initially bare 4H-SiC(11-20), after adsorbing 0.9 HF per nm², 1.07 nm² cell
functional: r2SCAN+rVV10
remark: from a provisional projection
back-bond strength as mean ICOHP before modification, Si–C bonds that stay intact at surface Si bonding to 1 added F: -8.46 eV
final-state average ICOHP of the unbroken back bonds to C of surface Si atoms having 1 added F neighbours: -7.41 eV